Calculated properties

| crystal | symmetry | case | theory | remark | result |
|---|---|---|---|---|---|
| cubic Au4In7Bi | P-43m | substitutional Zn on the In site (site 1 of 3), 1 in 14 | SG4 | - | substitution energy 0.3 eV |
| FePt2Ni | - | (100) thin film, about 9 Å thick, with Mn for the outermost Fe | HSE06 | - | density of states within about 0.2 eV of the Fermi level 0.310 states/eV per atom; spin polarisation near the Fermi level -18.11 %; largest spin moment on one atom 4.414 μB |
| TiTa2W4 | C2/m | - | PET-MAD-S 1.6 (machine-learned potential) | without LO-TO splitting | top optical phonon 231 cm-1 |
| tetragonal La3AuZn2 | P4/mmm | - | GGA-PBEsol | - | density of states within about 0.2 eV of the Fermi level 0.956 states/eV per atom; shear modulus (Hill average) 22.74 GPa; Young's modulus (Hill average) 60.46 GPa; elastic constant C11 80.30 GPa; elastic constant C12 53.35 GPa; elastic constant C13 47.75 GPa |
| monoclinic Cd3PI3 | Pm | substitutional As on the P site, 1 in 4 | r²SCAN | - | substitution energy 0.0 eV |
| hexagonal Ni6HfGe4 | P-6m2 | substitutional Cu on the Ni site (11-fold site), 1 in 18 | r²SCAN+rVV10 | - | density of states within about 0.4 eV of the Fermi level 0.466 states/eV per atom |
| diamond cubic Sn | - | Cu on a lattice site, 1 in 32 | r²SCAN | - | lattice constant a 6.519 Å; mean distance from the doped site to its 4 nearest neighbours 2.519 Å; change in volume per atom -2.191 % |
| chalcopyrite ZnSiP2 | - | substitutional Hg on the Zn site, 1 in 10 | r²SCAN | - | substitution energy 1.2 eV |
| trigonal Cd7HgS6Se2 | P3m1 | substitutional Te on the Se site (next to 1 Cd and 3 Hg), 1 in 6 | r²SCAN | - | lattice constant a 4.221 Å; lattice constant c 27.51 Å; mean distance from the doped site to its 4 nearest neighbours 2.781 Å; change in volume per atom 0.847 % |
| monoclinic CoPd3Si4 | Pm | substitutional Ni on the Co site, 1 in 4 | GGA-PBEsol | - | substitution energy 0.2 eV |
| trigonal Hf2ZrC2N | P-3m1 | neutral Zr on the Hf site, 24-atom cell, from the pure elements | mBEEF | doubtful: it includes the strain energy of another functional's geometry | defect formation energy 0.1 eV |
| monoclinic InTaO4 (001) surface | C2/m | 6.6 Å film | r²SCAN+D3(BJ) | - | ionization energy 8.3 eV |
| rhombohedral Y4Ir2Pd | R-3m | - | r²SCAN+D3(BJ)-ATM | - | density of states within about 0.2 eV of the Fermi level 0.475 states/eV per atom |
| pyrochlore Lu2Zr2O7 | Fd-3m | - | GGA-PBEsol | - | theoretical band gap 2.2 eV |
| FeNiSnO4 | Imma | Bi substituting for Fe, 1 in 4 | GGA-PBEsol | - | substitution energy 1.1 eV |
| monoclinic WMoS3Te | Cm | - | rev-vdW-DF2 | - | theoretical band gap 0.6 eV |
| orthorhombic ScZr2P | Cmcm | substitutional Sb on the P site, 1 in 6 | r²SCAN+SOC | doubtful: it includes the strain energy of another functional's geometry | substitution energy 1.7 eV |
| tetragonal Ti4MoCo3 (110) surface | P4/mmm | 8.5 Å film | r²SCAN | - | density of states within about 0.2 eV of the Fermi level 0.747 states/eV per atom |
| rhombohedral Li7TaO6 | R3 | substitutional Sn on the Li site (site 1 of 3), 1 in 14 | GGA-PBEsol | - | substitution energy 5.6 eV |
| orthorhombic WMoGe4 (010) surface | Cmmm | 4.1 Å film | HSE06 | doubtful: it includes the strain energy of another functional's geometry | surface energy 1.8 J/m2 |
| ZnAl2O4 spinel | Fd-3m | Co substituting for Zn, 1 in 4 | HSE06 | - | theoretical widest gap near the Fermi level 4.870 eV; theoretical gap between filled and empty levels 4.870 eV; net spin moment of the cell 3 μB; largest spin moment on one atom 2.598 μB |
| HfTaSe2Te2 | P-1 | - | HSE06+D3(BJ) | - | density of states within about 0.4 eV of the Fermi level 0.368 states/eV per atom |
| tetragonal TiVRu | I4mm | substitutional Hf on the Ti site, 1 in 9 | GGA-PBEsol | - | substitution energy 0.5 eV |
| trigonal Ga3Al3As2Sb4 | P3m1 | - | HSE06 | - | theoretical gap between filled and empty levels 0.159 eV |